Calculated properties

With mBEEF, we obtain for a neutral O interstitial in SnGe2Te3 [P3m1] (24-atom cell) a calculated max. energy gap near E_F of 0.278 eV and a calculated E_LUMO − E_HOMO of 0.077 eV. Calculations on the neutral O_i defect in rhombohedral KB2SbO6 [R-3, no. 148] (40-atom cell) with r²SCAN yield a maximum change in position of a host atom of 1.242 Å. Calculations on the (001) surface of tetragonal Ti2Nb [I4/mmm, no. 139] (17.5 Å film) with r²SCAN yield a workfunction of 3.35 eV. With r²SCAN+SOC, we obtain for the neutral V_S defect (site 2 of 4) in monoclinic Bi5S7 [C2/m, no. 12] (36-atom cell) a DOS within ~0.4 eV of E_F of 0.122 states/eV per atom. Calculations on monoclinic Au5Ga2Pb2 [C2/m, no. 12] with PBEsol yield a K_0 of 86 GPa. Calculations on the (110) surface of tetragonal ZrAg5 [P4/mmm, no. 123] (8.3 Å film) with LDA yield a DOS within ~0.2 eV of E_F of 0.618 states/eV per atom. With r²SCAN, we obtain for the Li_Hg defect (site 1 of 2) in orthorhombic Hg3ZnTe4 [Amm2, no. 38] (1 in 12) a calculated max. energy gap near E_F of 0.237 eV and a calculated E_LUMO − E_HOMO of 0.000 eV. Calculations on monoclinic Hf3VO8 [C2/m, no. 12] with r²SCAN+rVV10 yield a maximum local spin moment of 0.881 μ_B. Calculations on trigonal V8Al4CN3 [P-3m1, no. 164] with SevenNet-0 (machine-learned potential) yield a ΔH_f of -0.76 eV atom⁻¹. Calculations on the As_Sb defect (site 2 of 2) in triclinic In3GaP2Sb2 [P1, no. 1] (1 in 8) with HSE12+SOC yield a calculated max. energy gap near E_F of 0.454 eV and a calculated E_LUMO − E_HOMO of 0.454 eV. With r²SCAN+SOC, we obtain for the (001) surface of Au6CuAl2 [Fmmm] (12.4 Å film) (remark: doubtful) a DOS within ~0.2 eV of E_F of 0.317 states/eV per atom. Calculations on the neutral V_Si defect (next to 3 Ge and 1 Si) in monoclinic Sn5Ge4Si3 [Cm, no. 8] (36-atom cell, from the pure elements) with PET-OMat-S (machine-learned potential) yield a formation energy E_f of 0.26 eV. Calculations on the As_S defect (site 2 of 4) in trigonal Mg3Zn3S4Te2 [P3m1, no. 156] (1 in 12) with SOGGA (remark: doubtful) yield a substitution energy of 1.58 eV. With HSE06, we obtain for the neutral V_Al defect in hexagonal Ta2PdAl3 [P6_3/mmc, no. 194] (36-atom cell, from the pure elements) (remark: doubtful: it includes the strain energy of another functional's geometry) a formation energy E_f of 3.15 eV. With MGGAC, we obtain for Ti5AlSn2 [I4/mcm] a DOS within ~0.4 eV of E_F of 0.997 states/eV per atom. With vdW-DF3-opt1, we obtain for the (110) surface of cubic AuCuSi [F-43m, no. 216] (4.0 Å film) a surface energy per unit area of 1.05 J m⁻². Calculations on MnCo5Ga6 [Immm] with r²SCAN+rVV10 yield a DOS within ~0.4 eV of E_F of 0.456 states/eV per atom, a spin polarization P close to the Fermi level of -0.23 % and a maximum local spin moment of 3.394 μ_B. With SOGGA, we obtain for the (110) surface of Al2GeSe [I-42d] (8.1 Å film) (remark: doubtful: it includes the strain energy of another functional's geometry) a surface energy per unit area of 0.69 J m⁻². With rev-vdW-DF2, we obtain for the Ru_Zr defect in cubic ZrN (12.5% Ru) a DOS within ~0.4 eV of E_F of 0.363 states/eV per atom. With LAK, we obtain for a (110) film of SnSe (about 8 Å thick) a calculated minimum vertical band gap of 1.028 eV. Calculations on the (10-10) surface of hexagonal CoAl6Ge2 [P-62m, no. 189] (5.7 Å film) with SOGGA (remark: doubtful: it includes the strain energy of another functional's geometry) yield a surface energy per unit area of 1.04 J m⁻². Calculations on the (100) surface of tetragonal Cs2UO4 [I4/mmm, no. 139] (6.6 Å film) with HSE06 yield a calculated minimum vertical band gap of 2.621 eV. With r²SCAN, we obtain for F substituting for C (6-fold site) in Al6C3N2 [R-3m] (1 in 12) (remark: doubtful: a label or description may not fit the structure that was computed) an average bond length at the dopant site (6 nearest neighbors) of 2.243 Å. Calculations on the (001) surface of orthorhombic Ti5Co6Zn [Immm, no. 71] (12.4 Å film) with PET-OMat-S (machine-learned potential) yield a surface energy per unit area of 2.00 J m⁻².